Simulation summary

Q: What does PBEsol give for Be on Fe's site in bcc Fe in Im-3m?
A: The solute local moment is 0.0 Bohr magnetons and the change in total magnetic moment due to the defect is -3.0 Bohr magnetons.

Task: estimate the PBEsol result for a Mo-vacancy complex (Mo_Co–V_Co) in hcp cobalt metal (in the energetically most favorable arrangement on its migration route).
Answer: solute local moment -0.6 Bohr magnetons and change in total magnetic moment due to the defect -7.1 Bohr magnetons

Task: estimate the RPBE result for a Nb substitutional (Nb_Ag) in 3C-metallic silver.
Answer: solute local moment 1.6 Bohr magnetons and change in total magnetic moment due to the defect 2.4 Bohr magnetons

Task: estimate the PBEsol result for a Re substitutional (Re_Ni) in fcc nickel.
Answer: solute local moment -0.1 Bohr magnetons and change in total magnetic moment due to the defect -4.8 Bohr magnetons

Q: What does r2SCAN give for a pair made of a Cr-on-Ti substitution and a Ti monovacancy (Cr_Ti–V_Ti) in C54 titanium disilicide (in the energetically most favorable arrangement on its migration route) (remark: not checked against measurements)?
A: The solute local moment is 0.4 Bohr magnetons and the change in total magnetic moment due to the defect is 0.3 Bohr magnetons.